Simulation summary

Si dangling bond (backed by three O) with added S near the interface of SiO2 on Si0.75Ge0.25(110) strained to Si, depth in a-SiO2 = 4.3 Å, relative to interface 2
functional: HISS
remark: one site in one model; shallow levels aren't counted; a lower structure may be missing
stable charge state at the VBM of Si0.75Ge0.25: 0.00 e
stable charge state for the Fermi level at the Si0.75Ge0.25 conduction band minimum: -1 e